Computed values

crystal & space group & case & theory & result \\
\hline
Ti6VIr5 & No. 65 & - & DFT (r2SCAN) & surface energy γ of the lowest-energy face in its most stable termination 2.13 J/m2 \\
RuPdAl2 & No. 123 & - & DFT (r2SCAN) & bulk elastic modulus 195 GPa \\
SrCu4As2 & No. 166 & (10-14)-oriented surface & DFT-PBEsol & electron work function 3.86 eV \\
KMg4(PO4)3 & P-1 & - & DFT (r2SCAN) & formation energy per atom -2.81 eV per atom \\